C_Sn defect in a free-standing 1T-SnS2 monolayer was studied in r²SCAN+rVV10 (remark: one charge is never the lowest in HSE06 (negative U); such values missed their lab check), where its (+2/+1) CTL above the VBM equals 0.60 eV, its (+2/+1) CTL below the CBM equals 1.35 eV, its vacuum-aligned ε(+2/+1) equals -6.51 eV, its (+1/0) CTL above the VBM equals 0.14 eV, its donor ionization energy (+1/0) equals 1.82 eV and its vacuum-aligned ε(+1/0) equals -6.98 eV.

Within HSE06 hybrid DFT, N on O's site in amorphous In-Ga-Zn oxide (In:Ga:Zn = 4:1:1) (at an O site originally bonded to In at 2.05 Å, In at 2.18 Å, In at 2.26 Å, In at 2.46 Å) (remark: a learned potential made the glass; not checked against measurements, and a related check on crystals missed; one site in one model) is found to have a (+1/-1) CTL above the VBM of 1.85 eV.

Within HSE06 hybrid DFT, O interstitial in amorphous In-Ga-O (In:Ga = 2:1) (at a site where it rests at charge 0 as a peroxide ion, with O bonded to Ga at 2.07 Å, In at 2.31 Å, In at 2.55 Å, and O bonded to In at 2.14 Å, In at 2.19 Å) (remark: a learned potential made the glass; not checked against measurements, and a related check on crystals missed; one site in one model) is found to have a (0/-2) CTL above the VBM of 1.76 eV.

Within r2SCAN meta-GGA, a substitutional rhodium atom in germanium (Ge) (net spin 1 μB at charge 0 and 0 μB at charge -1) (remark: this method missed its lab check) is found to have an acceptor ionization energy (0/-1) of 0.42 eV and a (0/-1) CTL below the CBM of 0.02 eV.

Within r²SCAN+rVV10, Mn on W's site beside an adatom of H in free-standing monolayer 2H-WSe2 (remark: the same atoms are lower as another defect; such values missed their lab check) is found to have a (-1/-2) CTL above the VBM of 2.35 eV, a (-1/-2) CTL below the CBM of -0.65 eV and a vacuum-aligned ε(-1/-2) of -2.99 eV.

A defect pair of the fluorine interstitial and the hydrogen interstitial in IGZO (InGaZnO4) (P2/m) (with its cations ordered, net spin 2 μB at charge +2 and 1 μB at charge +1) was studied in DD-r²SCAN (remark: the same atoms are lower as another defect), where its (+2/+1) CTL above the VBM equals 0.69 eV and its (+2/+1) CTL below the CBM equals 3.40 eV.

Within DD-r²SCAN, a defect pair of a carbon substitutional on oxygen and the hydrogen interstitial in ordered Hf0.5Zr0.5O2 (Pc) (an ordered alloy, in its lowest form at each charge) (remark: its two charges lie on unlike sites or axes; not checked against measurements) is found to have a (+1/-1) CTL above the VBM of 3.28 eV, a rate of change with pressure of ET − EV for the (+1/-1) level of 3 meV/GPa and a ∂(E_CBM − ε(+1/-1))/∂P of 10 meV/GPa.

A bismuth substitutional on indium in ordered In0.125Al0.875N (Cm) (an ordered alloy) was studied in G0W0 from r²SCAN + r²SCAN relaxation energies (remark: spin-orbit coupling matters here, and is left out; the host's gap may be too narrow; not converged with the cell's size; not checked against measurements), where its (+2/+1) CTL above the VBM equals 2.09 eV and its (+1/0) CTL above the VBM equals 2.87 eV.